bilayer of a-HfO2 on top of a-InGaZn4O7, O atom (bonded to 2 Zn at 1.92 to 2.12 Å and 1 In at 2.12 Å; 5.1 Å from the defect's centre; 2.5 Å into the amorphous InGaZn4O7 from the interface) at N on O's site with added H (charge 0; 6.8 Å into the amorphous InGaZn4O7 from the interface) in a stack; r2SCAN ΔSCF on HSE06 geometries (remark: atoms' shifts narrowly missed their lab check; one small model of the interface); change in the same atom's O 1s binding energy on introducing the defect: -0.01 eV
a-InGaZnO (In:Ga:Zn = 10:1:1), O atom (neighbours In at 2.16 Å (which has 6 O), In at 2.16 Å (6 O), In at 2.18 Å (6 O), In at 2.19 Å (5 O); 3.65 Å from the defect) at an O vacancy (charge +2; the missing O was bonded to 2 In and 1 Ga; nearest metals Ga at 2.1 Å, In at 2.4 Å, In at 2.4 Å, Zn at 2.9 Å and In at 3.5 Å); LAK ΔSCF on r2SCAN geometries (remark: not checked against measurements; a learned potential made the glass; without the cell's charged background, about 0.2 eV higher per unit of positive charge); O 1s core-level shift (CLS) from the mean O binding energy in the pristine film: -0.24 eV
amorphous In-Zn oxide (In:Zn = 1:1), O atom (neighbours Zn at 1.96 Å (which has 3 O), Zn at 1.98 Å (4 O), Zn at 2.17 Å (4 O), In at 2.18 Å (6 O); 2.78 Å from the defect) at interstitial H (charge -1; as H on metal; nearest metals Zn at 1.7 Å, In at 1.9 Å, Zn at 2.9 Å, Zn at 3.3 Å and Zn at 3.4 Å); r2SCAN ΔSCF (remark: not checked against measurements; a learned potential made the glass; usually not the lowest form at this charge; includes a lasting rearrangement of the glass; without the cell's charged background, about 0.2 eV higher per unit of positive charge); O 1s core-level shift (CLS) from the mean O binding energy in the pristine film: 0.35 eV
SiO2/GaN system (polar GaN orientations), O atom (bonded to 2 Si at 1.56 to 1.66 Å with an angle of 168°; 2.4 Å from the defect's centre; 3.2 Å into the amorphous SiO2 from the interface at the Ga face (0001) of GaN) at an O vacancy (charge +2; 2.5 Å into the amorphous SiO2 from the interface at the Ga face (0001) of GaN) in a stack; HSE06 ΔSCF (remark: atoms' shifts narrowly missed their lab check; one small model of the interface; a bond of the stack has broken; this charge may be bound only by the small cell); O 1s XPS peak shift toward higher binding energy from the average position inside the amorphous SiO2 before the defect is introduced: 2.13 eV
HfSiO4 (I41/amd), vacancy of O next to interstitial H, charge -3, atom: O with 1 Si at 1.58 Å and 1 Hf at 1.99 Å, 4.3 Å from the defect; r2SCAN ΔSCF (remark: such values missed their lab check); O 1s core-level shift (CLS) referenced to the ideal bulk crystal: -1.58 eV; O 1s BE shift due to initial-state effects, relative to the perfect lattice: -1.62 eV; final-state term of the O 1s CLS (referenced to the defect-free bulk): 0.04 eV
amorphous In-Ga-Zn oxide (In:Ga:Zn = 1:2:1), O atom (neighbours Ga at 1.83 Å (which has 3 O), Ga at 1.85 Å (5 O), Ga at 1.89 Å (5 O); 2.56 Å from the defect) at an O vacancy holding two H (charge 0; as two H on metals; the missing O was bonded to 2 Ga and 1 Zn; nearest metals Zn at 1.7 Å, Ga at 1.9 Å, Ga at 2.1 Å, Ga at 3.1 Å and Zn at 3.3 Å); LAK ΔSCF on r2SCAN geometries (remark: not checked against measurements; a learned potential made the glass); O 1s core-level shift (CLS) from the mean O binding energy in the pristine film: 0.27 eV
amorphous ternary oxide containing gallium and zinc in a mole ratio of 1 to 1, O atom (neighbours Ga at 1.84 Å (which has 4 O), Ga at 1.93 Å (5 O), Zn at 2.02 Å (4 O); 2.47 Å from the defect) at an O vacancy with one H 2.4 Å away (charge -1; as H on metal; the missing O was bonded to 1 Ga and 2 Zn; the metals nearest to the vacant site are Ga at 1.4 Å, Zn at 1.6 Å, Zn at 1.7 Å, Ga at 3.3 Å and Ga at 3.4 Å); LAK ΔSCF on r2SCAN geometries (remark: not checked against measurements; a learned potential made the glass; metals trap two of the electrons; without the cell's charged background, about 0.2 eV higher per unit of positive charge); O 1s core-level shift (CLS) from the mean O binding energy in the pristine film: -0.77 eV
low-cristobalite SiO2 (101) facet terminated by single silanols at 4.9/nm², O atom (in C3H8O3V; bonded to C and V) of the adsorbed product of the step O-VO(OiPr)2* + H2O → O-VO(OH)(OiPr)* + iPrOH (earlier: VO(OiPr)3 binds at O-H and loses OiPr as iPrOH), coverage 0.61 per nm²; r2SCAN ΔSCF on r2SCAN+rVV10 geometries (remark: not checked against measurements; the product may have lower forms); core-level O 1s binding-energy shift (relative to O bonded to C and V in gaseous VO(OiPr)3): 0.70 eV; initial-state part of the O 1s shift (relative to O bonded to C and V in gaseous VO(OiPr)3): 1.25 eV; final-state (screening) part of the O 1s shift (relative to O bonded to C and V in gaseous VO(OiPr)3): -0.55 eV